Calculated properties

## OH-terminated α-cristobalite SiO$_2$(101) bearing 4.9 single Si–OH groups per square nanometer, Si atom (in Cl2HSi; bonded to H and 2 Cl, and to O of the surface) of the adsorbed product of the step O-H* + SiHCl3 → O-SiHCl2* + HCl, coverage 0.61 per nm²
PBEsol ΔSCF on r2SCAN+rVV10 geometries results
remark: not checked against measurements; the product may have lower forms
ΔBE(Si 2p3/2) vs. Si bonded to H and 3 Cl in SiHCl$_3$(g): -0.26 eV

## a-Si$_3$N$_4$ with 4.3 NH$_2$/nm² and 4.3 NH/nm², reaction [C2H3O2]* + WF6 → F* + [C2H3O2]WF5 at a full inhibitor layer of acetic acid (bound by AcOH + NH2* → C2H3O2* + NH3; 4.3 per nm²), less one molecule per cell,, 1.16 nm² cell
r2SCAN+rVV10 results
remark: an unconfirmed saddle; one patch of a glass that a learned potential made; the slab has a lower form
reacting W–O bond distance at the saddle point: 2.12 Å
reacting F–Si bond distance at the saddle point: 1.73 Å
reacting W–F bond distance at the saddle point: 2.34 Å
reacting O–Si bond distance at the saddle point: 1.94 Å